formula; system; theory; remark; result
mono-H-terminated Si(100)-(2×1) (one H bonded to each dimer atom); "etch step (*Si)SiCl3 → *SiCl + SiCl2(g) (SiCl2 leaving; once the site has reacted with 2 HCl), A = 1.18 nm² per surface cell"; RPBE//r2SCAN+rVV10; not checked against measurements; reaction energy (to the adsorbed products, before desorption) 0.89 eV
OH-terminated amorphous SiO₂ (4.1 OH nm⁻²); etch step (*O)3SiF + H2O(g) + H2O(g) → (*O)2SiF(OH) + *OH + H2O(g) (H2O breaking the Si-O back bond, with a second H2O as the proton's relay), attack on the 1.61 Å bond of the Si with pre-reaction bonds to F (1.58 Å) and O (1.60, 1.61, 1.63 Å), in a cell of 1.45 nm²; rev-vdW-DF2//r2SCAN+rVV10; "not checked against measurements; one patch of a glass that a learned potential made; one site of one small amorphous model; other bonds change too; the reference surface relaxed to a lower form; the surface is metastable, as it has a lower form"; "reaction energy (from the separated reactants to the separated products) -1.28 eV; reaction energy (from the separated reactants to the adsorbed products, before desorption) -1.82 eV; desorption energy of the gaseous product 0.54 eV"
amorphous HfO₂ surface with an OH density of 6.7 nm⁻²; "reaction O-H* + HfCp2Cl2 → O-Hf(C5H5)Cl2* + CpH (HfCp2Cl2 = dichlorobis(cyclopentadienyl)hafnium) at a full inhibitor layer of bis(dimethylamino)dimethylsilane (bound by SiMe2(NMe2)2 + H* → SiC4H12N* + C2H7N; 1.7 per nm²), less one molecule per cell,, slab cell with a surface area of 1.19 nm²"; ωB97M-V//r2SCAN+rVV10; "not checked against measurements; one patch of a glass that a learned potential made"; "reaction energy (from the separated reactants to the adsorbed products) -1.42 eV; reaction energy (from the separated reactants to the separated products) -0.66 eV"
the reaction Si(CH3)2* → SiCH3* + CH3* on Mo(110); -; optB88-vdW//rev-vdW-DF2; not checked against measurements; reaction energy (each species adsorbed separately) -0.83 eV
amorphous TiO₂ surface with an OH density of 4.1 nm⁻²; "reaction [C2H5O]* + MoO2Cl2 → Cl* + [C2H5O]MoO2Cl at a full inhibitor layer of ethanol (bound by EtOH + OH* → C2H5O* + H2O; 4.1 per nm²), less one molecule per cell,, slab cell with a surface area of 1.46 nm²"; optB88-vdW//r2SCAN+rVV10; "not checked against measurements; in the adsorbed product the ligand only bridges to the surface; one patch of a glass that a learned potential made"; reaction energy (from the separated reactants to the adsorbed products) -1.36 eV
Cu₂O(100) with 5.6 bridging OH/nm² (model of native copper oxide); "reaction Ru(tmm)(CO)3 → Ru(tmm)(CO)2* + CO (Ru(tmm)(CO)3 = tricarbonyl(trimethylenemethane)ruthenium) at a full inhibitor layer of acetylacetone (enol) (bound by Hacac + OH* → C5H7O2* + H2O; 2.8 per nm²), less one molecule per cell,, slab cell with a surface area of 1.43 nm²"; r2SCAN+rVV10; not checked against measurements; "reaction energy (from the separated reactants to the adsorbed products) 0.42 eV; reaction energy (from the separated reactants to the separated products) 0.71 eV"
Ru(0001) (clean surface); "reaction [C2H3O2]* + Ru(chd)(CO)3 → [C2H3O2]Ru(chd)(CO)2* + CO (Ru(chd)(CO)3 = tricarbonyl(1,3-cyclohexadiene)ruthenium) at a full inhibitor layer of acetic acid (bound by AcOH → C2H3O2* + ½ H2; 7.6 per nm²), less one molecule per cell,, slab cell with a surface area of 1.57 nm²"; rev-vdW-DF2//r2SCAN+rVV10; not checked against measurements; "reaction energy (from the separated reactants to the adsorbed products) 1.48 eV; reaction energy (from the separated reactants to the separated products) 1.62 eV"
non-crystalline SiCN hydrogenated to 39 at.% H (cell formula Si₃₆N₂₂C₂₈H₅₄); reaction Si-N + HCl → Si-Cl + H-N of one molecule with one Si-N bond, at one 1.79 Å bond picked for a low product and as typical, with the attacked Si bonded to 4 N, and the leaving N to 3 Si at angles of 112° and 127° to the bond; r2SCAN+rVV10; "this method missed its lab check on reaction energies; the glass is a bond-switching model"; reaction energy (from the free gas and the empty glass, negative if favourable) -1.70 eV